## InBSb2 [P-4m2], +2% uniaxial strain along [100], other dimensions held
AM05 results
average DOS within approximately ±0.2 eV of the Fermi level: 0.129 states/eV per atom